Compound & Symmetry & Theory & Remark & Result \\
\hline
ZnTe, doped with 10^19.3 cm⁻³ As and 10^18.8 cm⁻³ Cl, grown at 1000 °C with anion share 0.25 & - & VASP (PBEsol) & - & log₁₀(p/cm⁻³) 19.16; log10 of the solid solubility limit in atoms/cm³ 20.47; supersaturation in energy terms 0.224 eV \\
RbInO & C2/m & optB86b-vdW & - & total magnetic moment per atom 0.00 μB/atom \\
CsSc$_5$AlTe$_2$ & P4/mmm, #123 & GGA-PBE & - & formation energy from the elements -0.64 eV atom⁻¹ \\
La$_2$BiO$_4$Cl & P4/mmm, #123 & r²SCAN & - & average volume per atom 19.2 Å³/atom \\
Er5Pt3 & I4/mcm & r²SCAN & 4f moments left out & total magnetic moment per atom 0.18 μB/atom \\
MgHgO$_2$ & P6$_3$/mmc, #194 & r2SCAN+rVV10 & - & formation energy from the elements -1.74 eV atom⁻¹ \\
CsNaMoO$_4$ & I$\bar{4}$, #82 & r²SCAN & - & density 3.36 g cm⁻³; E$_{hull}$ (compound itself excluded from the hull) 31 meV/atom; cohesive energy 4.91 eV atom⁻¹ \\
InAs at +1% strain & - & VASP (mBJ) & - & radiative recombination coefficient B 0.221 10⁻¹⁰ cm³/s; log₁₀ C$_{eeh}$ (direct) -26.99 cm⁶/s; lower of the Γ–X and Γ–L valley separations 1.05 eV \\